compound & system & theory & remark & result \\
\hline
low quartz (SiO$_2$) & Hf$_\text{Si}$-Sn$_\text{Si}$ complex, charge -1, spin 1/2, about C1 symmetry & HSE06 hybrid DFT & a lower, rearranged state exists & spin population summed over all Hf atoms 0.00 electrons; spin population summed over all O atoms 0.53 electrons; spin population summed over all Si atoms 0.01 electrons; spin population summed over all Sn atoms 0.46 electrons \\
β-Ga$_2$O$_3$ & C$_\text{O}$-Zn$_\text{Ga}$ complex, charge 0, spin 1/2, on the Ga site with 4 O at a mean 1.84 Å and the O site with 3 Ga at a mean 1.87 Å, about C1 symmetry, nucleus: Ga with 4 O at 1.81 to 2.00 Å, 2.85 Å from the atom with the most spin & r²SCAN on HSE06 geometries & the isotropic part lacks core polarization; in a test radical the isotropic part was over 25% off the all-electron value & Fermi contact term for ⁶⁹Ga 24.1 MHz; dipolar hyperfine coupling T(⁶⁹Ga) (A∥ = A$_{iso}$ + 2T) 1.55 MHz \\
fluorinated monoclinic HfO2(-111), with 18.3 F per nm² & reaction Hf* + 4 F* + 3 SiCl4(g) → Hf vacancy + HfFCl3(g) + 3 SiFCl3(g) at a top Hf atom (originally bonded to 6 F; already out on the surface, 6.3 Å from its lattice site), in a rebuilt form of the surface, 1.31 nm² cell & ωB97M-V//r²SCAN+rVV10 & r2SCAN+rVV10 missed its lab check on which materials etch; the surface has many rebuilt forms, and lower ones may exist; the surface is metastable, as it has a lower form & overall ΔE per removed atom 1.58 eV \\
GaAs(100)-(2×2), ending in As-S pairs & recoil ejection of Ga from the surface, kick along the outward normal to the Ga atom, which has 3 Ga-As and 1 Ga-S bonds to the surface and lies 1.50 Å below the highest atom, 1.28 nm² cell at 0 K & r²SCAN molecular dynamics & not checked against measurements & estimated final outward KE of ejected Ga following a recoil of 9.38 eV 0.61 eV \\